First-principles data

Q: What does HSE06 give for K2Zn3Te4 in No. 134?
A: The computed band gap is 2.2 eV.

Q: What does r2SCAN give for Mg3FeH6 in Cmcm?
A: The computed band gap is 1.4 eV.

Q: What does r2SCAN give for Cs2OsO4 in Amm2?
A: The computed band gap is 1.3 eV.

Task: estimate the r2SCAN result for takedaite (calcium orthoborate).
Answer: computed band gap 5.7 eV

Task: estimate the r2SCAN+rVV10 result for orthorhombic barium bromide.
Answer: computed band gap 4.7 eV

Q: What does GW (G0W0 from HSE06) give for LiSrAs in No. 194 (start: HSE06)?
A: The computed band gap is 2.4 eV.

Q: What does r2SCAN give for Pt2Al in P-62m?
A: The computed band gap is 0.0 eV.

Q: What does r2SCAN+rVV10 give for RbOCN in Ama2?
A: The computed band gap is 5.2 eV.

Task: estimate the HSE06 result for LiAuI4 in No. 15.
Answer: computed band gap 1.1 eV

Q: What does DD-r2SCANH with spin-orbit coupling give for AgBS3 in Cc?
A: The computed band gap is 2.6 eV.

Q: What does PBE give for Tl3CrCl5 in No. 140?
A: The computed band gap is 0.2 eV.

Task: estimate the r2SCAN result for AgIrTe2 in Fd-3m.
Answer: computed band gap 0.0 eV